DFT results

| compound | case | functional | remark | 0 K thermochemical threshold energy [eV] |
|---|---|---|---|---|
| electron-attachment-induced cleavage of vapor-phase CF₃CH₂ into neutral CF₃CH and the atomic hydrogen anion | parent molecule: 2,2,2-trifluoroethyl radical | CCSD(T)//ωB97X-D3(BJ) | not checked against measurements | 4.06 |
| gas-phase dissociative ionization e⁻ + Ge(OH)(dmamp) → Ge(OH)⁺ + dmamp + 2 e⁻ | dmamp: 1-dimethylamino-2-methyl-2-propoxo | PBE0-D3(BJ)//ωB97X-D3(BJ) | not checked against measurements | 11.18 |
| gas-phase ion-pair formation e⁻ + MoCl(NCMe) → MoCl⁻ + MeCN⁺ + e⁻ | NCMe: acetonitrile | B2GP-PLYP-D3(BJ)//ωB97X-D3(BJ) | not checked against measurements; a ground state's spin is unsure | 12.44 |
| the gas-phase dissociative ionization e⁻ + BBr3(OMe2) → BBr2(OMe2)⁺ + Br + 2 e⁻ | - | CCSD(T)//ωB97X-D3(BJ) | not checked against measurements | 9.38 |